Calculated properties

Formula; Space group; Case; Theory; Result
hexagonal Ni₃In; -; -; PBEsol+DMFT; "largest lasting magnetic moment of any d shell in the paramagnetic regime 0.179 Bohr magnetons; maximum equal-time d-shell moment 1.003 Bohr magnetons; quasiparticle mass enhancement factor m*/mb 1.868"
ScHfIrCo; F-43m; -; PBEsol+DMFT; "largest lasting magnetic moment of any d shell in the paramagnetic regime 0.671 Bohr magnetons; maximum equal-time d-shell moment 1.516 Bohr magnetons"
CrMn2Si; P4/mmm; -; PBEsol+DMFT; "largest lasting magnetic moment of any d shell in the paramagnetic regime 0.227 Bohr magnetons; maximum equal-time d-shell moment 1.903 Bohr magnetons; quasiparticle mass enhancement factor m*/mb 1.335"
CoCrP2; P21/m; (010) surface, 7.7 Å film; PBEsol+DMFT; "largest lasting magnetic moment of any d shell in the paramagnetic regime 1.414 Bohr magnetons; maximum equal-time d-shell moment 2.380 Bohr magnetons; quasiparticle mass enhancement factor m*/mb 1.929"
Cs₃FeBr₅; I4/mcm; Cl dopant on a Br site (next to 1 Fe), 1 out of 20; PBEsol+DMFT; "largest lasting magnetic moment of any d shell in the paramagnetic regime 3.871 Bohr magnetons; maximum equal-time d-shell moment 3.888 Bohr magnetons"
Cu2Al2S3Se; C2; Mn substituting for Cu, 1 in 8; PBEsol+DMFT; "largest lasting magnetic moment of any d shell in the paramagnetic regime 3.810 Bohr magnetons; maximum equal-time d-shell moment 3.857 Bohr magnetons"
CoCu7; I4/mmm; neutral Cu vacancy (site 1 of 3), 32-atom cell; PBEsol+DMFT; "largest lasting magnetic moment of any d shell in the paramagnetic regime 1.077 Bohr magnetons; maximum equal-time d-shell moment 1.613 Bohr magnetons"
alpha-Sr2VO4; I4/mmm; -; PBEsol+DMFT; "largest lasting magnetic moment of any d shell in the paramagnetic regime 0.698 Bohr magnetons; maximum equal-time d-shell moment 1.576 Bohr magnetons"